Simulation summary

BaSn2Bi3 (space group Pmmn, no. 59) was studied in r²SCAN+rVV10, where its plasma frequency ωp equals 3.43 eV, its root-mean-square Fermi velocity equals 6.63 ×10⁵ m/s, its product of electrical resistivity ρ and carrier mean free path λ equals 30.7 ×10⁻¹⁶ Ω m², its lowest plasma frequency ωp equals 1.38 eV, its largest intraband plasma frequency equals 4.67 eV and its ρ0λ along the best axis equals 18.9 ×10⁻¹⁶ Ω m².

Nb2NiS6 (space group C2/m) was studied in r²SCAN+rVV10, where its plasma frequency ωp equals 1.85 eV, its root-mean-square Fermi velocity equals 3.74 ×10⁵ m/s, its product of electrical resistivity ρ and carrier mean free path λ equals 57.7 ×10⁻¹⁶ Ω m², its lowest plasma frequency ωp equals 0.23 eV, its largest intraband plasma frequency equals 2.97 eV and its ρ0λ along the best axis equals 23.1 ×10⁻¹⁶ Ω m².

Within r²SCAN, Na2(SH)(SeH) (space group Pmc21) is found to have a conduction-band effective mass of 0.43 m_0.

Within r²SCAN, sodium orthothiosilicate (Na4SiS4) (space group P-421c, no. 114) is found to have a Na-site Vzz of -0.83 ×10²¹ V/m², a quadrupole asymmetry parameter for sodium of 0.47, an absolute value of eQV_zz/h at the sodium nucleus of 2.09 MHz, a position of the highest-frequency peak in the sodium NQR spectrum of 1.08 MHz, a Si-site Vzz of 0.35 ×10²¹ V/m² and a quadrupole asymmetry parameter for silicon of 0.00.

KPuBr6 (space group R-3, no. 148) was studied in r²SCAN+rVV10, where its V/N equals 35.6 Å³ per atom.

Within r²SCAN, HfRuP (space group Pnma, no. 62) is found to have a formation energy of -1.16 eV/atom.

Sc4RuAl3 (space group P4/mmm, no. 123) was studied in r²SCAN (remark: metallic, and in good metals electrons carry most of the heat), where its ratio of bulk to shear moduli (K/G) equals 1.65, its longitudinal sound velocity equals 6.50 km/s, its shear-wave speed cs equals 3.76 km/s, its mean sound speed equals 4.17 km/s, its θD equals 470 K and its minimum lattice contribution to the thermal conductivity equals 1.1 W m-1 K-1.

CsKGeSe2S (space group C2/m, no. 12) was studied in HSE06, where its computed min. direct gap equals 2.90 eV and its bandgap calculated with spin–orbit coupling (SOC) equals 2.76 eV.

Within r²SCAN, LaPt4Zn (space group P-6m2, no. 187) is found to have a L* value of 79, a CIELAB red-green coordinate a* of -2, a CIELAB yellow-blue coordinate b* of 6 and a chroma (C*ab) of 6.

indium monosulfide (InS) (space group P63/mmc, no. 194) was studied in r²SCAN+rVV10 shifted to the HSE06 gap, where its n(E ⊥ c) at 589 nm equals 2.69 and its c-axis refractive index at 589 nm equals 2.93.

C9H11NO5S (space group P21, no. 4) was studied in r²SCAN+rVV10 shifted to the HSE06 gap, where its n∞ equals 1.68, its electronic part of the relative permittivity (εel) equals 2.83, its index of refraction n for 589 nm light equals 1.71, its optical anisotropy Δn in the long-wavelength limit equals 0.108, its double refraction for 589 nm light equals 0.127 and its νd equals 32.

Within r²SCAN, Th5Sn3 (space group P63/mcm, no. 193) is found to have an average QTAIM charge of Th of 1.01 e and an average QTAIM charge of Sn of -1.69 e.

Within r²SCAN+rVV10, C12H10O12Pb3 (space group C2/c, no. 15) is found to have a Bader volume averaged over Pb sites of 23.5 Å3, a Bader volume averaged over H sites of 5.6 Å3, a Bader volume averaged over C sites of 6.1 Å3 and a Bader volume averaged over O sites of 15.0 Å3.

C8H16Br2CuN8O2 (space group P21/c, no. 14) was studied in r²SCAN+rVV10 shifted to the HSE06 gap, where its energy at which direct absorption first reaches 1 per micrometre equals 3.17 eV, its computed onset energy in excess of the band gap Eg equals 0.19 eV, its energy at which direct absorption first reaches 10 per micrometre equals 4.29 eV, its direct optical absorption coefficient α at λ = 589 nm equals 0.00 per μm and its ideal solar cell efficiency for a 0.5 μm thick absorber with direct absorption only equals 2.3 %.

Mg3RhSn (space group Cmcm) was studied in r²SCAN, where its 450 nm reflectance equals 56 %, its 550 nm reflectance equals 53 %, its 633 nm reflectance equals 48 % and its 650 nm reflectance equals 48 %.

Within r²SCAN, Pd5Au4Zn (space group P4/mmm, no. 123) (remark: metallic, and in good metals electrons carry most of the heat) is found to have a ratio of bulk to shear moduli (K/G) of 4.32, a longitudinal sound velocity of 3.86 km/s, a shear-wave speed cs of 1.62 km/s, a mean sound speed of 1.83 km/s, a θD of 218 K and a minimum lattice contribution to the thermal conductivity of 0.63 W m-1 K-1.

Within r²SCAN, Rb2NaGdF6 (space group Fm-3m) is found to have an average QTAIM charge of Rb of 0.91 e, an average QTAIM charge of Na of 0.90 e, an average QTAIM charge of Gd of 2.28 e and an average QTAIM charge of F of -0.83 e.

Within r²SCAN, Pt2Cu9Au (space group P4/mmm) is found to have a N(EF) with SOC of 0.27 per eV per atom.

Cd2SiTe4 (space group I-42m, no. 121) was studied in r²SCAN+rVV10, where its Si–Te nearest-neighbor distance equals 2.52 Å and its Cd–Te nearest-neighbor distance equals 2.83 Å.

Fr2PtH6 (space group Fm-3m) was studied in r²SCAN, where its energy above the convex hull equals 0.0 meV per atom, its density equals 5.60 g/cm3 and its E_form (SOC) equals -0.444 eV/atom.

SrPtAl3 (space group Pnma, no. 62) was studied in r²SCAN, where its average QTAIM charge of Sr equals 1.26 e, its average QTAIM charge of Pt equals -4.24 e and its average QTAIM charge of Al equals 0.99 e.

TiMo2Si6 (space group C222, no. 21) was studied in r²SCAN, where its n(Ti 3d) per atom summed over filled states equals 3.2, its centroid of the occupied Ti 3d PDOS (EF = 0) equals -2.29 eV, its n(Mo 4d) per atom summed over filled states equals 5.7, its centroid of the occupied Mo 4d PDOS (EF = 0) equals -3.22 eV, its n(Si 3p) per atom summed over filled states equals 2.7 and its centroid of the occupied Si 3p PDOS (EF = 0) equals -4.81 eV.

LuAuIn (space group P-62m, no. 189) was studied in r²SCAN, where its interband part of Im ε(ω) at a photon energy of 3 eV equals 17 and its interband part of Im ε(ω) at a photon energy of 5 eV equals 5.3.

Li3Ca2TaS6 (space group C2/m) was studied in r²SCAN, where its Ta–S nearest-neighbor distance equals 2.47 Å, its Li–S nearest-neighbor distance equals 2.49 Å and its Ca–S nearest-neighbor distance equals 2.77 Å.

Within r²SCAN+rVV10, PH4I (space group P4/nmm, no. 129) is found to have an energy above the convex hull of 0.0 meV per atom, an atomization energy per atom of 2.53 eV/atom, a density of 2.98 g/cm3 and an E_form (SOC) of -0.139 eV/atom. Experiment gives it a density of 2.86 g/cm³ (298 K) and a formation enthalpy of -70 kJ/mol (298 K, relative to white phosphorus).

TaNb4 (space group I4/m, no. 87) was studied in r²SCAN, where its shear modulus equals 34.5 GPa, its Young modulus equals 97.3 GPa, its Poisson coefficient equals 0.41, its density equals 10.2 g/cm3, its bulk modulus B equals 181 GPa and its universal elastic anisotropy index equals 0.99.

Within r²SCAN+rVV10, MnAlTe4 (space group P2/m, no. 10) is found to have a size of the spin moment per manganese atom with spin-orbit interaction included of 3.49 μ_B.

Within r²SCAN, Ti3Pt4In (space group Pmma, no. 51) is found to have a n(Ti 3d) per atom summed over filled states of 2.8, a centroid of the occupied Ti 3d PDOS (EF = 0) of -2.29 eV, a n(Pt 5d) per atom summed over filled states of 8.9, a centroid of the occupied Pt 5d PDOS (EF = 0) of -4.12 eV, a n(In 5s) per atom summed over filled states of 1.2 and a centroid of the occupied In 5s PDOS (EF = 0) of -7.21 eV.

The 193Ir Mössbauer spectrum of Sr2RhIr3As4 (space group P-4m2) was studied in r²SCAN, where its ⟨δ⟩ relative to Ir metal equals -0.17 mm/s.

MgIn5Sn (space group P4/mmm, no. 123) was studied in r²SCAN, where its absorption cross section per unit volume of a small sphere in water from 400 to 700 nm equals 5.5 μm²/μm³ and its absorption cross section per unit volume of a small sphere in water from 700 to 1350 nm equals 1.6 μm²/μm³.

Within r²SCAN, Sr3Pd4Ga4 (space group I-43m, no. 217) is found to have a N(EF) of 0.25 per eV per atom.

Within r²SCAN+U, ZnVO(SeO3)2 (space group P21/c) is found to have an absolute value of eQV_zz/h at the vanadium nucleus of 6.91 MHz and a position of the highest-frequency peak in the vanadium NQR spectrum of 1.45 MHz.